DFT results

With DFT-r2SCAN, we obtain for an O atom (of a hydroxyl; neighbours Ga at 1.85 Å (which has 4 O), In at 2.40 Å (5 O), In at 2.46 Å (5 O); H at 1.009 Å; 1.01 Å from the defect) at interstitial H (charge -1; as a hydroxyl; nearest metals Ga at 2.4 Å, Zn at 2.5 Å, In at 2.5 Å, Zn at 3.0 Å and In at 3.0 Å) in reduced-density amorphous InGaZnO4 (ρ = 4.75 g cm⁻³) (remark: such values missed their lab check; a learned potential made the glass; it may ionize in a larger cell; metals trap two of the electrons, and in HSE06 such forms are almost never as stable as charge +1) a ¹⁷O C_Q of 5.32 MHz and an EFG asymmetry parameter η of 0.70.